Calculated properties

| Formula | Space group | Case | Functional | Remark | Result |
|---|---|---|---|---|---|
| hydroxylated wurtzite ZnO(0001) (5.6 bridging OH per nm²) with adsorbed InCl₃ | - | molecular adsorbate, areal density 0.92 nm⁻² | r2SCAN+rVV10 | not checked against measurements; the slab has an unscreened polarization field; counts from the monomer, though the vapour can be largely dimers; a bond of the surface opens | E_ads (negative for stable adsorption) -3.66 eV |
| OH(ads) → H(ads) + O(ads) on Mo(110) with 10.7 O atoms per nm² preadsorbed | - | 1.12 nm² of surface per periodic cell | rev-vdW-DF2 | this method missed its lab check on clean surfaces' barriers; the layer rearranges into a lower form than its reference; the layer has a lower arrangement that the search missed | Ea,rev (from separately adsorbed products) 1.72 eV |
| B₄Rh₄Y | P4₂/nmc | relaxed using the r2SCAN functional | r2SCAN + Boltzmann transport with a constant relaxation time | this method missed its lab check on Hall coefficients for a constant mean free path | ordinary RH (B ∥ a, B → 0, 295 K) -0.654 ×10⁻¹⁰ m³/C; ordinary Hall resistivity per unit field ρH/B at 295 K for weak B along c (negative for electron-like conduction) -3.06 ×10⁻¹⁰ m³/C; ordinary ⟨RH⟩ (295 K, B → 0, orientation average) -1.46 ×10⁻¹⁰ m³/C |
| bare α-Al2O3(0001) | - | C atom (bonded to 3 H and C; one of 4 alike) of intact adsorbed Si(OEt)4, coverage 0.73 per nm² | r2SCAN+rVV10 | - | d_C-H 1.09 Å; carbon–carbon bond length 1.51 Å; height above the topmost non-hydrogen atom of the adsorbate-free surface 6.8 Å |